First-principles data

Compound & Symmetry & Method & Result \\
\hline
Ni$_2$CsSe$_2$ & Cmmm & r2SCAN & volume 23.5 Å³ per atom \\
Tl$_3$PtPd$_2$ & Cccm & r2SCAN & net magnetization 0.00 μB per atom \\
Rh$_2$KP$_2$ & I4/mmm & PBEsol & ω$_{log}$ 20.4 meV; electron–phonon coupling constant times mean square phonon energy 165 meV² \\
La$_2$PbS$_4$ & P-4 & r²SCAN+rVV10 & E$_{form}$ -2.00 eV atom⁻¹ \\